Simulation summary

Q: What does HSE06 at r2SCAN's lattice give for V_O–H_i in zircon-type ZrSiO4 (charge -1, C1 symmetry, local vibrational mode: the highest of 2)?
A: The harmonic wavenumber is 1515 cm-1.

Q: What does ωB97X-D3(BJ) give for gaseous CFBr2⁺ (singlet, cation of: dibromofluoromethyl radical)?
A: The harmonic wavenumber (mode 1 of 6 in ascending order) is 208 cm-1, the harmonic wavenumber (mode 2 of 6 in ascending order) is 369 cm-1, the harmonic wavenumber (mode 3 of 6 in ascending order) is 497 cm-1, the harmonic wavenumber (mode 4 of 6 in ascending order) is 534 cm-1, the harmonic wavenumber (mode 5 of 6 in ascending order) is 1037 cm-1 and the harmonic wavenumber (mode 6 of 6 in ascending order) is 1379 cm-1.